First-principles data

W2CoNi intermetallic (#47) (+1.5% biaxial strain parallel to (001)) was studied in SevenNet-0 (machine-learned potential), where its cell volume per atom equals 13 Å³ per atom.